Formula, Space group, System, Functional, Remark, Quadrupole coupling eQVzz/h of ²⁷Al [MHz], Net spin on the atom (in its Voronoi cell) [electrons]
α-Al₂O₃, #167, "F-H pair (F_{O}–Hᵢ), charge -1, spin 1/2, about C1 symmetry, nucleus: Al with 1 F at 1.82 Å and 5 O at 1.91 to 2.06 Å, 2.66 Å from the atom with the most spin", r2SCAN on HSE06 geometries, this charge is never the stable one, 3.62, 0.153